{"formula": "Ba2Au4Sn3Ge", "sg": "P-4m2", "xc": "r2SCAN meta-GGA", "unscreened plasma energy of free electrons [eV]": 4.50, "least unscreened plasma energy over polarisations [eV]": 3.00, "lowest plasmon [eV]": 11.12, "plasmonic quality −ε1/ε2 at 633 nm": 0.33, "sunlight absorbed by an opaque piece [%]": 39, "daylight through a 10 nm film [%]": 34}